{"formula": "Sc4FeRh3", "sg": "I4/mmm", "case": "(100) surface, 4.5 Å film", "xc": "HSE06", "remark": "doubtful: it includes the strain energy of another functional's geometry", "surface energy [J/m²]": 1.5}